{"compound": "SrTaIr2Al", "space_group": "I-4m2", "method": "r2SCAN meta-GGA", "volume [Å^3/atom]": 20}
{"compound": "Ge5S2Se6Te2", "space_group": "P3m1", "method": "optB88-vdW", "remark": "doubtful: it includes the strain energy of another functional's geometry", "heat of formation [eV atom⁻¹]": -0.1}
{"compound": "A-type lanthanum sesquioxide", "system": "+3% uniaxial strain along [11-20], other dimensions held", "method": "MS1", "calculated E_g^dir [eV]": 4.372, "lab value": "La2O3 (C-form, Ia-3): optical gap 5.6 eV (film, onset of strong absorption, UV absorption edge)"}
{"compound": "AlAs4BGa2", "space_group": "P3m1", "method": "DFT (PBEsol)", "lowest ω_opt(Γ) (< 0 if imaginary) [cm⁻¹]": 49.58}
{"compound": "PtRu2Ta", "space_group": "I-4m2", "method": "HSE06 hybrid DFT", "remark": "without LO-TO splitting", "highest optical phonon frequency at Γ [cm⁻¹]": 230}
{"compound": "Nb2W2CN3", "space_group": "Pmm2", "method": "rVV10", "N(E) within ~0.2 eV of E_F [states/eV per atom]": 0.296}
{"compound": "potassium indium double tungstate", "space_group": "P-3m1", "method": "r2SCAN meta-GGA", "mean high-frequency relative permittivity": 2.820, "long-wavelength index of refraction (isotropic average)": 1.679, "double refraction (n_e − n_o)": -0.035}
{"compound": "Ga5ScZn", "space_group": "P4/mmm", "method": "SevenNet-0 (machine-learned potential)", "isotropic shear modulus μ (Hill approximation) [GPa]": 4.80, "Young's modulus E in the Hill approximation [GPa]": 14.03, "stiffness matrix element C11 [GPa]": 61.96, "stiffness matrix element C12 [GPa]": 53.68, "stiffness matrix element C13 [GPa]": 57.04, "stiffness matrix element C33 [GPa]": 71.61}